Calculated properties

With GGA-PBEsol, we obtain for rutile TiO2 with 2 Bi for Ti and 1 O vacancy in 12 formula units (lowest arrangement found, stress-free, space group Pm, the ideal rutile cell's axes a ≤ b) (remark: the same calculation in r2SCAN+rVV10 missed its lab check; the rutile cell is partly reconstructed; the rutile cell can't hold a distortion that may lower it; functionals disagree on whether it's polar; the cell is polar, so this may be a frozen ferroelectric's response; undoped rutile TiO2 comes out much too soft) a frequency of the a-polarised soft phonon of 17 cm^-1, a frequency of the soft mode polarized along b of 17 cm^-1, a soft-mode frequency along the c axis of 107 cm^-1, a relative weight of the soft mode in the phonon part of the permittivity (E ∥ a) of 0.13, a soft-mode dielectric strength normalised to the sum over all polar phonons (E ∥ b) of 0.13 and a soft-mode fraction of the ionic dielectric constant along c of 0.22.
Calculations on NaTaO$_{3}$ crystallized in a perovskite lattice ((001) film at -3% biaxial strain, space group Pna21, pseudocubic axes a ≤ b) with r2SCAN+rVV10 (remark: this method missed its lab check; the cell is polar, so this may be a frozen ferroelectric's response; r2SCAN+rVV10 missed a lab check of how strain shifts anatase's soft mode; the soft mode is very sensitive to the pseudopotentials) yield a frequency of the a-polarised soft phonon of 99 cm^-1, a frequency of the soft mode polarized along b of 99 cm^-1, a soft-mode frequency along the c axis of 64 cm^-1, a relative weight of the soft mode in the phonon part of the permittivity (E ∥ a) of 0.25, a soft-mode dielectric strength normalised to the sum over all polar phonons (E ∥ b) of 0.25 and a soft-mode fraction of the ionic dielectric constant along c of 0.61.
Calculations on Sn-substituted perovskite CaTiO$_{3}$ (2 Sn on Ti sites per 8 formula units) (P21, one SQS, σ$_{ij}$ = 0, pseudocubic frame with a ≤ b ≤ c) with r2SCAN+rVV10 (remark: this method missed its lab check) yield a frequency of the a-polarised soft phonon of 60 cm^-1, a frequency of the soft mode polarized along b of 50 cm^-1, a soft-mode frequency along the c axis of 84 cm^-1, a relative weight of the soft mode in the phonon part of the permittivity (E ∥ a) of 0.12, a soft-mode dielectric strength normalised to the sum over all polar phonons (E ∥ b) of 0.95 and a soft-mode fraction of the ionic dielectric constant along c of 0.84.
With r2SCAN+rVV10, we obtain for perovskite SrZrO3 (stress-free, space group Pnma, pseudocubic axes a ≤ b ≤ c) (remark: this method missed its lab check) a frequency of the a-polarised soft phonon of 118 cm^-1, a frequency of the soft mode polarized along b of 146 cm^-1, a soft-mode frequency along the c axis of 146 cm^-1, a relative weight of the soft mode in the phonon part of the permittivity (E ∥ a) of 0.28, a soft-mode dielectric strength normalised to the sum over all polar phonons (E ∥ b) of 0.16 and a soft-mode fraction of the ionic dielectric constant along c of 0.16.